Calculated properties

1. IrLiNa2O4 [P2/m]: r2SCAN meta-GGA calculated band gap 0.9 eV
2. NiAg6F12 [R-3]: r2SCAN+U calculated band gap 0.0 eV